Relaxed structures from a DFT study of the reaction N-H* + SiBr4 → N-SiBr3* + HBr (first ligand exchange) on β-Si3N4(0001) with 6.0 NH2 and 6.0 NH per nm²

They can include metastable forms, forms that only their symmetry keeps from distorting, and reference structures, such as a clean host or a free molecule. Many lattices were held, and may come from another functional. Learned potentials proposed many of the starting structures, and made any amorphous part.

A slab (4 Br, 45 H, 69 N and 46 Si atoms), relaxed in r2SCAN+rVV10 with the first 60 atoms held:
164
Lattice="13.1581 0 0 -6.5791 11.3953 0 0 0 27.5" pbc="T T F"
H 10.907 0.976 6
H 6.859 1.361 6
H 1.971 1.461 6
H 4.328 4.775 6
H 0.28 5.159 6
H 8.55 5.26 6
H -2.251 8.573 6
H 6.859 8.958 6
H 1.971 9.058 6
H 4.546 1.866 6.36
H -0.657 2.727 6.36
H 9.269 3.005 6.359
H -2.033 5.664 6.36
H 5.922 6.525 6.36
H 2.689 6.803 6.359
H 4.546 9.463 6.36
H -0.657 10.323 6.36
H -3.89 10.602 6.359
N 8.772 0 7.197
Si 10.487 0.212 7.197
Si 7.731 1.379 7.197
Si 1.52 2.207 7.197
N -0.203 2.392 7.197
N 4.609 2.426 7.197
N 8.752 2.779 7.197
N 2.193 3.798 7.197
Si 3.908 4.011 7.197
Si 1.152 5.177 7.197
Si 8.099 6.006 7.197
N -1.97 6.225 7.197
N 6.376 6.191 7.197
N 2.173 6.577 7.197
N -4.386 7.597 7.197
Si -2.672 7.809 7.197
Si 7.731 8.975 7.197
Si 1.52 9.804 7.197
N -0.203 9.989 7.197
N 4.609 10.023 7.197
N -4.406 10.375 7.197
N 4.386 0 8.649
N 10.985 1.02 8.649
N 1.97 1.372 8.649
N 6.783 1.406 8.649
Si 5.059 1.591 8.649
Si -1.152 2.42 8.649
Si 9.251 3.586 8.649
N -2.193 3.799 8.649
N 4.406 4.818 8.649
N 0.203 5.205 8.649
N 8.549 5.171 8.649
Si -1.52 5.389 8.649
Si 5.427 6.218 8.649
Si 2.672 7.384 8.649
N 4.386 7.597 8.649
N -2.173 8.617 8.649
N 1.97 8.969 8.649
N 6.782 9.003 8.649
Si 5.059 9.188 8.649
Si -1.152 10.017 8.649
Si -3.908 11.183 8.649
Si 10.488 0.207 10.1
Si 7.739 1.388 10.102
Si 1.505 2.205 10.099
N -0.218 2.399 10.092
N 4.618 2.414 10.097
N 8.762 2.788 10.091
N 2.189 3.799 10.122
Si 3.91 3.995 10.095
Si 1.153 5.18 10.097
Si 8.091 6.007 10.099
N -1.959 6.216 10.093
N 6.361 6.187 10.091
N 2.187 6.583 10.103
N -4.383 7.596 10.115
Si -2.665 7.802 10.099
Si 7.742 8.984 10.099
Si 1.502 9.804 10.11
N -0.218 9.982 10.104
N 4.608 10.008 10.101
N -4.398 10.389 10.092
N 2.191 11.388 10.123
N 10.966 1.028 11.538
N 1.966 1.38 11.546
N 6.797 1.413 11.549
N 4.382 4.821 11.547
N 8.532 5.17 11.545
Si 2.699 7.426 11.515
N -2.172 8.605 11.545
N 6.798 8.998 11.548
Si 5.084 1.58 11.557
Si -1.17 2.416 11.551
Si 9.243 3.598 11.558
N 0.21 5.233 11.553
Si -1.522 5.402 11.564
Si 5.428 6.201 11.552
N 1.945 8.962 11.585
Si 5.092 9.201 11.562
Si -1.157 9.998 11.576
Si -3.91 11.196 11.556
N -2.194 3.81 11.65
N 4.397 7.599 11.657
N -2.188 11.391 11.656
N -0.143 2.428 12.915
N 4.588 2.459 12.938
N 8.736 2.736 12.936
N 6.421 6.193 12.936
N -1.998 6.284 12.949
N 4.602 10.098 12.925
N -4.437 10.344 12.933
Si 10.475 0.262 13.021
Si 7.714 1.37 13.027
Si 1.546 2.197 13.012
Si 3.913 4.011 13.006
Si 1.089 5.08 13.019
Si 8.122 5.995 13.013
N 2.186 6.535 13.005
Si -2.702 7.846 13.012
Si 7.73 8.959 13.014
N -0.158 9.984 12.978
N 8.772 0.008 13.14
N 2.205 3.8 13.137
N 8.759 7.585 13.12
Si 1.534 9.825 13.059
H 3.047 6.25 13.533
H 4.203 1.831 13.644
H 9.481 2.696 13.636
H -2.403 5.654 13.644
H 6.08 6.875 13.614
H 1.809 7.284 13.644
H -3.675 10.274 13.616
H -0.522 3.019 13.654
H -0.517 10.654 13.663
H 4.794 9.641 13.81
H 3.121 8.852 14.271
N 10.892 1.192 14.403
N 6.727 1.268 14.421
N 2.119 1.407 14.425
N 4.27 4.996 14.369
N 0.145 5.078 14.432
N 8.699 5.195 14.42
N -2.392 8.84 14.374
N 2.108 8.878 14.425
N 6.781 8.857 14.443
H 1.836 0.452 14.594
H 11.88 1.338 14.564
H 6.093 2.019 14.647
H 8.398 4.251 14.615
H 5.225 5.258 14.563
H -0.494 5.849 14.576
H -1.432 8.984 14.657
H 6.31 9.647 14.863
H 10.477 0.809 15.249
H 3.747 4.838 15.22
H 7.168 8.288 15.184
H -2.921 8.57 15.196
H 7.161 0.877 15.251
H 2.105 1.955 15.275
H 0.67 4.926 15.286
H 8.754 5.75 15.263
Si 1.994 8.86 16.17
Br -0.136 7.869 16.397
Br 4.271 9.852 16.465
Br 2.913 6.938 17.038
Br 1.212 10.72 17.243

A slab (4 Br, 45 H, 69 N and 46 Si atoms), relaxed in r2SCAN+rVV10 with the first 60 atoms held:
164
Lattice="13.1581 0 0 -6.5791 11.3953 0 0 0 27.5" pbc="T T F"
H 10.907 0.976 6
H 6.859 1.361 6
H 1.971 1.461 6
H 4.328 4.775 6
H 0.28 5.159 6
H 8.55 5.26 6
H -2.251 8.573 6
H 6.859 8.958 6
H 1.971 9.058 6
H 4.546 1.866 6.36
H -0.657 2.727 6.36
H 9.268 3.005 6.359
H -2.033 5.664 6.36
H 5.922 6.525 6.36
H 2.69 6.803 6.359
H 4.546 9.463 6.36
H -0.657 10.323 6.36
H -3.89 10.602 6.359
N 8.772 0 7.197
Si 10.487 0.212 7.197
Si 7.731 1.378 7.197
Si 1.52 2.207 7.197
N -0.203 2.392 7.197
N 4.609 2.426 7.197
N 8.752 2.779 7.197
N 2.193 3.798 7.197
Si 3.908 4.011 7.197
Si 1.152 5.177 7.197
Si 8.099 6.006 7.197
N -1.97 6.225 7.197
N 6.376 6.19 7.197
N 2.173 6.577 7.197
N -4.386 7.597 7.197
Si -2.672 7.809 7.197
Si 7.731 8.975 7.197
Si 1.52 9.804 7.197
N -0.203 9.989 7.197
N 4.609 10.023 7.197
N -4.406 10.375 7.197
N 4.386 0 8.649
N 10.985 1.02 8.649
N 1.97 1.372 8.649
N 6.782 1.406 8.649
Si 5.059 1.591 8.649
Si -1.152 2.42 8.649
Si 9.251 3.586 8.649
N -2.193 3.798 8.649
N 4.406 4.818 8.649
N 0.203 5.205 8.649
N 8.549 5.171 8.649
Si -1.52 5.39 8.649
Si 5.427 6.218 8.649
Si 2.672 7.384 8.649
N 4.386 7.597 8.649
N -2.173 8.617 8.649
N 1.97 8.969 8.649
N 6.782 9.003 8.649
Si 5.059 9.188 8.649
Si -1.152 10.017 8.649
Si -3.908 11.183 8.649
N 8.772 0 10.132
Si 10.493 0.2 10.102
Si 7.739 1.39 10.1
Si 1.506 2.207 10.102
N -0.219 2.39 10.095
N 4.616 2.412 10.094
N 8.761 2.792 10.093
N 2.192 3.798 10.132
Si 3.913 3.998 10.102
Si 1.159 5.189 10.102
Si 8.084 6.007 10.101
N -1.962 6.212 10.094
N 6.359 6.19 10.095
N 2.181 6.591 10.095
N -4.386 7.597 10.13
Si -2.665 7.797 10.1
Si 7.738 8.987 10.102
Si 1.506 9.805 10.102
N -0.219 9.989 10.095
N 4.617 10.01 10.095
N -4.399 10.39 10.095
N 4.386 -0.001 11.649
N 10.992 1.001 11.556
N 1.952 1.375 11.557
N 6.795 1.421 11.553
Si 5.075 1.587 11.555
Si -1.163 2.407 11.556
Si 9.248 3.602 11.553
N -2.191 3.798 11.645
N 4.409 4.801 11.556
N 0.216 5.218 11.556
N 8.531 5.174 11.554
Si -1.504 5.385 11.554
Si 5.414 6.206 11.556
Si 2.666 7.401 11.556
N 4.385 7.597 11.648
N -2.168 8.599 11.554
N 1.951 8.974 11.556
N 6.794 9.017 11.555
Si 5.074 9.184 11.556
Si -1.163 10.004 11.557
Si -3.912 11.197 11.557
N -0.158 2.42 12.94
N 4.556 2.451 12.935
N 8.758 2.726 12.933
N -2.019 6.248 12.936
N 6.42 6.215 12.937
N 2.174 6.524 12.938
N -0.159 10.017 12.94
N 4.561 10.049 12.938
N -4.405 10.322 12.94
Si 10.475 0.226 13.018
Si 7.726 1.367 13.013
Si 1.537 2.21 13.018
Si 3.896 4.026 13.019
Si 1.144 5.164 13.019
Si 8.114 6.005 13.016
Si -2.686 7.82 13.012
Si 7.722 8.959 13.018
Si 1.537 9.807 13.02
N 8.771 0.002 13.18
N 2.191 3.8 13.184
N 8.769 7.595 13.176
H 4.144 1.818 13.621
H 9.515 2.679 13.617
H -0.496 3.104 13.619
H -2.445 5.615 13.615
H 2.931 6.482 13.622
H 6.083 6.897 13.619
H 4.139 9.415 13.619
H -3.642 10.265 13.617
H -0.494 10.704 13.618
N 10.912 1.129 14.427
N 6.722 1.309 14.413
N 2.092 1.373 14.433
N 4.339 4.924 14.427
N 0.142 5.097 14.427
N 8.678 5.175 14.424
N -2.248 8.725 14.414
N 6.721 8.885 14.425
N 2.102 8.978 14.426
H 1.762 0.422 14.542
H 6.053 2.056 14.541
H -1.267 8.933 14.544
H 11.893 1.335 14.564
H 8.367 4.222 14.559
H 5.32 5.13 14.557
H -0.533 5.841 14.551
H 1.783 8.029 14.568
H 6.048 9.628 14.558
H 10.477 0.8 15.28
H 7.208 1.091 15.273
H 1.959 1.905 15.285
H 3.91 4.598 15.283
H 0.638 4.896 15.285
H 8.615 5.711 15.279
H -2.672 8.403 15.274
H 7.215 8.671 15.281
H 2.046 9.518 15.281
Br -2.024 11.331 16.82
Br -0.265 8.259 17.445
Br 1.475 11.367 17.662
Si -0.466 10.372 18.01
Br -0.942 10.506 20.148

A slab (4 Br, 45 H, 69 N and 46 Si atoms), relaxed in r2SCAN+rVV10 with the first 60 atoms held:
164
Lattice="13.1581 0 0 -6.5791 11.3953 0 0 0 27.5" pbc="T T F"
H 10.907 0.976 6
H 6.859 1.361 6
H 1.971 1.461 6
H 4.328 4.775 6
H 0.28 5.159 6
H 8.55 5.26 6
H -2.251 8.573 6
H 6.859 8.958 6
H 1.971 9.058 6
H 4.546 1.866 6.36
H -0.657 2.727 6.36
H 9.269 3.005 6.359
H -2.033 5.664 6.36
H 5.922 6.525 6.36
H 2.689 6.803 6.359
H 4.546 9.463 6.36
H -0.657 10.323 6.36
H -3.89 10.602 6.359
N 8.772 0 7.197
Si 10.487 0.212 7.197
Si 7.731 1.379 7.197
Si 1.52 2.207 7.197
N -0.203 2.392 7.197
N 4.609 2.426 7.197
N 8.752 2.779 7.197
N 2.193 3.798 7.197
Si 3.908 4.011 7.197
Si 1.152 5.177 7.197
Si 8.099 6.006 7.197
N -1.97 6.225 7.197
N 6.376 6.191 7.197
N 2.173 6.577 7.197
N -4.386 7.597 7.197
Si -2.672 7.809 7.197
Si 7.731 8.975 7.197
Si 1.52 9.804 7.197
N -0.203 9.989 7.197
N 4.609 10.023 7.197
N -4.406 10.375 7.197
N 4.386 0 8.649
N 10.985 1.02 8.649
N 1.97 1.372 8.649
N 6.783 1.406 8.649
Si 5.059 1.591 8.649
Si -1.152 2.42 8.649
Si 9.251 3.586 8.649
N -2.193 3.799 8.649
N 4.406 4.818 8.649
N 0.203 5.205 8.649
N 8.549 5.171 8.649
Si -1.52 5.389 8.649
Si 5.427 6.218 8.649
Si 2.672 7.384 8.649
N 4.386 7.597 8.649
N -2.173 8.617 8.649
N 1.97 8.969 8.649
N 6.782 9.003 8.649
Si 5.059 9.188 8.649
Si -1.152 10.017 8.649
Si -3.908 11.183 8.649
N 8.772 0 10.131
Si 10.494 0.2 10.1
Si 7.739 1.39 10.101
Si 1.505 2.208 10.101
N -0.219 2.391 10.095
N 4.617 2.412 10.094
N 8.76 2.792 10.094
N 2.193 3.798 10.131
Si 3.914 3.998 10.101
Si 1.159 5.189 10.101
Si 8.085 6.006 10.1
N -1.962 6.212 10.094
N 6.36 6.19 10.093
N 2.181 6.59 10.093
N -4.386 7.597 10.132
Si -2.665 7.797 10.101
Si 7.738 8.988 10.101
Si 1.506 9.805 10.101
N -0.219 9.989 10.094
N 4.618 10.01 10.093
N -4.398 10.39 10.095
N 4.386 0 11.648
N 10.991 1.001 11.554
N 1.953 1.377 11.556
N 6.795 1.418 11.555
Si 5.076 1.587 11.556
Si -1.163 2.408 11.557
Si 9.246 3.602 11.556
N -2.193 3.798 11.649
N 4.412 4.8 11.554
N 0.216 5.218 11.554
N 8.531 5.175 11.554
Si -1.504 5.386 11.556
Si 5.416 6.207 11.554
Si 2.668 7.4 11.553
N 4.386 7.597 11.644
N -2.169 8.6 11.556
N 1.951 8.972 11.554
N 6.795 9.018 11.555
Si 5.075 9.183 11.554
Si -1.164 10.005 11.555
Si -3.912 11.199 11.556
N -0.156 2.421 12.938
N 4.566 2.453 12.938
N 8.753 2.723 12.937
N 6.421 6.222 12.934
N -2.018 6.252 12.937
N 2.178 6.522 12.934
N -0.159 10.012 12.938
N 4.559 10.046 12.935
N -4.407 10.325 12.939
Si 10.474 0.223 13.014
Si 7.724 1.361 13.018
Si 1.538 2.211 13.018
Si 3.901 4.025 13.018
Si 1.148 5.161 13.014
Si 8.115 6.01 13.015
Si -2.683 7.824 13.018
Si 7.722 8.962 13.018
Si 1.535 9.803 13.017
N 2.196 3.799 13.181
N -4.387 7.599 13.181
N 2.191 11.392 13.181
H 4.147 1.818 13.619
H 9.512 2.675 13.619
H -0.493 3.105 13.619
H -2.44 5.618 13.619
H 2.938 6.475 13.615
H 6.082 6.902 13.615
H 4.139 9.411 13.616
H -3.648 10.279 13.62
H -0.499 10.693 13.619
N 10.92 1.129 14.413
N 6.724 1.288 14.426
N 2.102 1.382 14.427
N 4.342 4.929 14.423
N 0.142 5.096 14.414
N 8.674 5.171 14.415
N -2.246 8.725 14.427
N 6.719 8.889 14.424
N 2.098 8.97 14.423
H 11.901 1.342 14.532
H 8.365 4.217 14.54
H -0.531 5.841 14.536
H 1.788 0.432 14.576
H 6.059 2.034 14.578
H 5.322 5.136 14.556
H 1.789 8.017 14.558
H -1.267 8.928 14.578
H 6.049 9.635 14.558
H 10.5 0.817 15.279
H 7.205 1.027 15.276
H 2.08 1.927 15.278
H 3.908 4.613 15.281
H 0.623 4.886 15.279
H 8.62 5.695 15.279
H -2.709 8.433 15.277
H 7.211 8.67 15.28
H 2.046 9.505 15.281
Br -0.492 2.601 17.188
Br 9.084 2.877 17.196
Br -2.046 5.841 17.198
Si 10.956 3.771 17.912
Br 10.963 3.768 20.107

A slab (3 Br, 44 H, 69 N and 46 Si atoms), relaxed in r2SCAN+rVV10 with the first 60 atoms held:
162
Lattice="13.1581 0 0 -6.5791 11.3953 0 0 0 27.5" pbc="T T F"
H 10.907 0.976 6
H 6.859 1.361 6
H 1.971 1.461 6
H 4.328 4.775 6
H 0.28 5.159 6
H 8.55 5.26 6
H -2.251 8.573 6
H 6.859 8.958 6
H 1.971 9.058 6
H 4.546 1.866 6.36
H -0.657 2.727 6.36
H 9.269 3.005 6.359
H -2.033 5.664 6.36
H 5.922 6.525 6.36
H 2.689 6.803 6.359
H 4.546 9.463 6.36
H -0.657 10.323 6.36
H -3.89 10.602 6.359
N 8.772 0 7.197
Si 10.487 0.212 7.197
Si 7.731 1.379 7.197
Si 1.52 2.207 7.197
N -0.203 2.392 7.197
N 4.609 2.426 7.197
N 8.752 2.779 7.197
N 2.193 3.798 7.197
Si 3.908 4.011 7.197
Si 1.152 5.177 7.197
Si 8.099 6.006 7.197
N -1.97 6.225 7.197
N 6.376 6.191 7.197
N 2.173 6.577 7.197
N -4.386 7.597 7.197
Si -2.672 7.809 7.197
Si 7.731 8.975 7.197
Si 1.52 9.804 7.197
N -0.203 9.989 7.197
N 4.609 10.023 7.197
N -4.406 10.375 7.197
N 4.386 0 8.649
N 10.985 1.02 8.649
N 1.97 1.372 8.649
N 6.783 1.406 8.649
Si 5.059 1.591 8.649
Si -1.152 2.42 8.649
Si 9.251 3.586 8.649
N -2.193 3.799 8.649
N 4.406 4.818 8.649
N 0.203 5.205 8.649
N 8.549 5.171 8.649
Si -1.52 5.389 8.649
Si 5.427 6.218 8.649
Si 2.672 7.384 8.649
N 4.386 7.597 8.649
N -2.173 8.617 8.649
N 1.97 8.969 8.649
N 6.782 9.003 8.649
Si 5.059 9.188 8.649
Si -1.152 10.017 8.649
Si -3.908 11.183 8.649
Si 10.493 0.201 10.103
Si 7.739 1.39 10.102
Si 1.504 2.208 10.101
N -0.221 2.391 10.095
N 4.618 2.414 10.092
N 8.762 2.79 10.094
N 2.192 3.799 10.129
Si 3.913 3.998 10.1
Si 1.158 5.188 10.101
Si 8.087 6.006 10.101
N -1.961 6.212 10.094
N 6.362 6.19 10.093
N 2.182 6.59 10.094
N -4.385 7.597 10.13
Si -2.664 7.797 10.102
Si 7.739 8.987 10.101
Si 1.504 9.803 10.103
N -0.219 9.988 10.094
N 4.616 10.009 10.095
N -4.4 10.39 10.093
N 2.193 11.392 10.135
Si 2.676 7.399 11.548
N 4.382 0.003 11.638
N 10.989 0.999 11.558
N 1.949 1.378 11.555
N 6.796 1.422 11.554
Si 5.077 1.586 11.552
Si -1.164 2.407 11.558
Si 9.247 3.601 11.556
N -2.192 3.799 11.646
N 4.41 4.802 11.553
N 0.217 5.229 11.557
N 8.531 5.174 11.554
Si -1.506 5.388 11.557
Si 5.421 6.204 11.555
N 4.391 7.597 11.646
N -2.168 8.6 11.554
N 1.941 8.966 11.567
N 6.797 9.018 11.555
Si 5.08 9.185 11.554
Si -1.171 10.009 11.552
Si -3.915 11.201 11.555
N -0.156 2.426 12.936
N 4.561 2.448 12.932
N 8.755 2.724 12.936
N 6.425 6.219 12.936
N -2.016 6.255 12.937
N 2.205 6.516 12.949
N -0.17 10.04 12.934
N 4.556 10.049 12.933
N -4.405 10.326 12.937
Si 10.475 0.23 13.027
Si 7.716 1.371 13.025
Si 1.537 2.21 13.019
Si 3.902 4.016 13.013
Si 1.142 5.156 13.019
Si 8.12 6.007 13.019
Si -2.682 7.828 13.02
Si 7.727 8.963 13.019
Si 1.516 9.832 13.013
N 8.768 0.002 13.19
N 2.196 3.801 13.172
N -4.386 7.598 13.176
H 4.147 1.815 13.619
H 9.508 2.681 13.624
H -0.499 3.096 13.626
H -2.426 5.622 13.626
H 3.022 6.351 13.551
H 6.086 6.902 13.616
H -3.647 10.28 13.62
H -0.515 10.72 13.614
H 4.242 9.412 13.66
H 1.896 7.861 14.045
N 10.921 1.128 14.425
N 6.708 1.299 14.416
N 2.104 1.384 14.424
N 4.33 4.937 14.405
N 0.147 5.105 14.424
N 8.683 5.177 14.423
N -2.248 8.736 14.421
N 1.95 8.854 14.386
N 6.729 8.889 14.426
H 1.798 0.431 14.565
H 11.9 1.34 14.56
H 6.042 2.043 14.565
H 8.372 4.226 14.569
H 5.302 5.171 14.553
H -0.51 5.863 14.55
H -1.267 8.927 14.571
H 6.095 9.654 14.612
H 10.477 0.825 15.283
H 7.165 1.014 15.272
H 2.055 1.921 15.28
H 3.865 4.687 15.267
H 0.656 4.934 15.283
H 8.649 5.714 15.28
H -2.682 8.415 15.278
H 7.206 8.602 15.27
Si 2.065 8.898 16.042
Br 3.916 7.882 16.726
Br 2.105 10.941 16.904
Br 0.386 7.836 17.047

A slab (3 Br, 44 H, 69 N and 46 Si atoms), relaxed in r2SCAN+rVV10 with the first 60 atoms held:
162
Lattice="13.1581 0 0 -6.5791 11.3953 0 0 0 27.5" pbc="T T F"
H 10.907 0.976 6
H 6.859 1.361 6
H 1.971 1.461 6
H 4.328 4.775 6
H 0.28 5.159 6
H 8.55 5.26 6
H -2.251 8.573 6
H 6.859 8.958 6
H 1.971 9.058 6
H 4.546 1.866 6.36
H -0.657 2.727 6.36
H 9.268 3.005 6.359
H -2.033 5.664 6.36
H 5.922 6.525 6.36
H 2.69 6.803 6.359
H 4.546 9.463 6.36
H -0.657 10.323 6.36
H -3.89 10.602 6.359
N 8.772 0 7.197
Si 10.487 0.212 7.197
Si 7.731 1.378 7.197
Si 1.52 2.207 7.197
N -0.203 2.392 7.197
N 4.609 2.426 7.197
N 8.752 2.779 7.197
N 2.193 3.798 7.197
Si 3.908 4.011 7.197
Si 1.152 5.177 7.197
Si 8.099 6.006 7.197
N -1.97 6.225 7.197
N 6.376 6.19 7.197
N 2.173 6.577 7.197
N -4.386 7.597 7.197
Si -2.672 7.809 7.197
Si 7.731 8.975 7.197
Si 1.52 9.804 7.197
N -0.203 9.989 7.197
N 4.609 10.023 7.197
N -4.406 10.375 7.197
N 4.386 0 8.649
N 10.985 1.02 8.649
N 1.97 1.372 8.649
N 6.782 1.406 8.649
Si 5.059 1.591 8.649
Si -1.152 2.42 8.649
Si 9.251 3.586 8.649
N -2.193 3.798 8.649
N 4.406 4.818 8.649
N 0.203 5.205 8.649
N 8.549 5.171 8.649
Si -1.52 5.39 8.649
Si 5.427 6.218 8.649
Si 2.672 7.384 8.649
N 4.386 7.597 8.649
N -2.173 8.617 8.649
N 1.97 8.969 8.649
N 6.782 9.003 8.649
Si 5.059 9.188 8.649
Si -1.152 10.017 8.649
Si -3.908 11.183 8.649
Si 10.492 0.201 10.102
Si 7.738 1.39 10.103
Si 1.505 2.207 10.102
N -0.22 2.39 10.094
N 4.619 2.413 10.094
N 8.761 2.79 10.093
N 2.192 3.799 10.13
Si 3.914 3.997 10.1
Si 1.158 5.188 10.1
Si 8.087 6.007 10.102
N -1.962 6.213 10.093
N 6.361 6.191 10.093
N 2.183 6.59 10.094
N -4.386 7.598 10.131
Si -2.665 7.799 10.103
Si 7.738 8.988 10.102
Si 1.504 9.802 10.103
N -0.22 9.987 10.096
N 4.615 10.009 10.096
N -4.4 10.39 10.094
N 2.192 11.392 10.138
Si 2.676 7.397 11.548
N 4.384 0.002 11.644
N 10.987 1.002 11.555
N 1.953 1.378 11.554
N 6.797 1.418 11.557
Si 5.078 1.586 11.556
Si -1.164 2.408 11.556
Si 9.247 3.601 11.554
N -2.193 3.799 11.643
N 4.41 4.804 11.552
N 0.215 5.229 11.553
N 8.531 5.174 11.554
Si -1.508 5.387 11.555
Si 5.421 6.205 11.554
N 4.39 7.598 11.65
N -2.166 8.6 11.557
N 1.943 8.966 11.566
N 6.795 9.018 11.556
Si 5.078 9.187 11.557
Si -1.168 10.008 11.556
Si -3.914 11.2 11.557
N -0.152 2.43 12.931
N 4.564 2.453 12.935
N 8.757 2.723 12.932
N 6.425 6.217 12.935
N -2.022 6.253 12.934
N 2.201 6.511 12.947
N -0.164 10.037 12.939
N 4.558 10.058 12.935
N -4.408 10.325 12.939
Si 10.476 0.239 13.027
Si 7.718 1.372 13.028
Si 1.54 2.211 13.017
Si 3.902 4.02 13.014
Si 1.139 5.153 13.015
Si 8.12 6.006 13.019
Si -2.683 7.827 13.022
Si 7.724 8.962 13.021
Si 1.523 9.824 13.015
N 8.769 -0.001 13.209
N 2.197 3.802 13.173
N 8.77 7.598 13.178
H 4.154 1.821 13.623
H 9.514 2.676 13.617
H -0.491 3.109 13.614
H -2.44 5.619 13.617
H 3.016 6.348 13.551
H 6.086 6.898 13.616
H -3.649 10.278 13.622
H -0.507 10.718 13.62
H 4.247 9.426 13.668
H 1.9 7.84 14.062
N 10.916 1.173 14.404
N 6.714 1.316 14.421
N 2.103 1.384 14.423
N 4.331 4.945 14.406
N 0.129 5.09 14.409
N 8.682 5.175 14.422
N -2.248 8.73 14.424
N 1.964 8.834 14.383
N 6.721 8.887 14.426
H 11.896 1.387 14.525
H -0.541 5.841 14.522
H 1.795 0.432 14.563
H 6.053 2.064 14.572
H 8.378 4.221 14.564
H 5.306 5.161 14.561
H -1.275 8.956 14.575
H 6.093 9.656 14.614
H 10.497 0.86 15.27
H 7.154 1.012 15.279
H 2.049 1.921 15.279
H 3.855 4.703 15.264
H 0.635 4.937 15.272
H 8.648 5.708 15.28
H -2.688 8.428 15.283
H 7.199 8.6 15.27
Si 2.028 8.984 16.037
Br 3.856 9.995 16.806
Br 0.322 10.101 16.92
Br 2.044 6.969 16.968

A slab (3 Br, 44 H, 69 N and 46 Si atoms), relaxed in r2SCAN+rVV10 with the first 60 atoms held:
162
Lattice="13.1581 0 0 -6.5791 11.3953 0 0 0 27.5" pbc="T T F"
H 10.907 0.976 6
H 6.859 1.361 6
H 1.971 1.461 6
H 4.328 4.775 6
H 0.28 5.159 6
H 8.55 5.26 6
H -2.251 8.573 6
H 6.859 8.958 6
H 1.971 9.058 6
H 4.546 1.866 6.36
H -0.657 2.727 6.36
H 9.269 3.005 6.359
H -2.033 5.664 6.36
H 5.922 6.525 6.36
H 2.689 6.803 6.359
H 4.546 9.463 6.36
H -0.657 10.323 6.36
H -3.89 10.602 6.359
N 8.772 0 7.197
Si 10.487 0.212 7.197
Si 7.731 1.379 7.197
Si 1.52 2.207 7.197
N -0.203 2.392 7.197
N 4.609 2.426 7.197
N 8.752 2.779 7.197
N 2.193 3.798 7.197
Si 3.908 4.011 7.197
Si 1.152 5.177 7.197
Si 8.099 6.006 7.197
N -1.97 6.225 7.197
N 6.376 6.191 7.197
N 2.173 6.577 7.197
N -4.386 7.597 7.197
Si -2.672 7.809 7.197
Si 7.731 8.975 7.197
Si 1.52 9.804 7.197
N -0.203 9.989 7.197
N 4.609 10.023 7.197
N -4.406 10.375 7.197
N 4.386 0 8.649
N 10.985 1.02 8.649
N 1.97 1.372 8.649
N 6.783 1.406 8.649
Si 5.059 1.591 8.649
Si -1.152 2.42 8.649
Si 9.251 3.586 8.649
N -2.193 3.799 8.649
N 4.406 4.818 8.649
N 0.203 5.205 8.649
N 8.549 5.171 8.649
Si -1.52 5.389 8.649
Si 5.427 6.218 8.649
Si 2.672 7.384 8.649
N 4.386 7.597 8.649
N -2.173 8.617 8.649
N 1.97 8.969 8.649
N 6.782 9.003 8.649
Si 5.059 9.188 8.649
Si -1.152 10.017 8.649
Si -3.908 11.183 8.649
Si 10.493 0.2 10.102
Si 7.738 1.389 10.103
Si 1.505 2.207 10.101
N -0.22 2.39 10.093
N 4.619 2.414 10.094
N 8.761 2.79 10.092
N 2.192 3.799 10.129
Si 3.914 3.998 10.1
Si 1.158 5.188 10.1
Si 8.087 6.007 10.101
N -1.962 6.213 10.092
N 6.362 6.192 10.093
N 2.183 6.59 10.093
N -4.385 7.598 10.13
Si -2.665 7.798 10.102
Si 7.739 8.988 10.102
Si 1.504 9.802 10.103
N -0.22 9.988 10.096
N 4.615 10.009 10.096
N -4.399 10.39 10.094
N 2.193 11.391 10.138
Si 2.676 7.397 11.548
N 4.383 0.003 11.645
N 10.987 1.001 11.555
N 1.953 1.378 11.554
N 6.798 1.417 11.556
Si 5.078 1.587 11.556
Si -1.164 2.408 11.555
Si 9.246 3.601 11.554
N -2.192 3.799 11.643
N 4.409 4.804 11.552
N 0.215 5.228 11.552
N 8.531 5.173 11.553
Si -1.508 5.387 11.554
Si 5.421 6.205 11.554
N 4.39 7.598 11.648
N -2.167 8.601 11.556
N 1.944 8.965 11.566
N 6.796 9.017 11.556
Si 5.079 9.187 11.557
Si -1.168 10.009 11.556
Si -3.914 11.2 11.556
N -0.152 2.429 12.93
N 4.568 2.455 12.935
N 8.757 2.722 12.932
N 6.424 6.215 12.936
N -2.022 6.253 12.933
N 2.2 6.512 12.947
N -0.164 10.036 12.939
N 4.559 10.057 12.936
N -4.411 10.326 12.938
Si 10.476 0.238 13.028
Si 7.718 1.371 13.029
Si 1.54 2.21 13.018
Si 3.903 4.021 13.015
Si 1.138 5.152 13.014
Si 8.119 6.005 13.018
Si -2.683 7.827 13.021
Si 7.723 8.961 13.021
Si 1.523 9.823 13.015
N 2.197 3.801 13.172
N 8.77 7.597 13.177
N 2.19 11.394 13.21
H 4.164 1.823 13.627
H 9.512 2.679 13.619
H -0.492 3.107 13.615
H -2.438 5.619 13.617
H 3.016 6.348 13.551
H 6.084 6.894 13.617
H -3.656 10.286 13.625
H -0.508 10.716 13.62
H 4.244 9.425 13.666
H 1.9 7.838 14.061
N 10.916 1.171 14.405
N 6.715 1.316 14.422
N 2.103 1.387 14.426
N 4.327 4.946 14.407
N 0.129 5.089 14.408
N 8.681 5.176 14.422
N -2.25 8.729 14.425
N 1.963 8.833 14.382
N 6.725 8.885 14.428
H 11.897 1.383 14.528
H -0.539 5.841 14.524
H 1.788 0.438 14.576
H 6.059 2.068 14.577
H 8.375 4.225 14.574
H 5.299 5.166 14.571
H -1.276 8.952 14.581
H 6.09 9.648 14.619
H 10.497 0.856 15.27
H 7.155 1.008 15.279
H 2.057 1.93 15.279
H 3.839 4.719 15.263
H 0.634 4.93 15.271
H 8.664 5.716 15.277
H -2.695 8.43 15.283
H 7.201 8.595 15.273
Si 2.035 8.98 16.037
Br 3.877 9.971 16.795
Br 0.344 10.114 16.928
Br 2.031 6.966 16.968
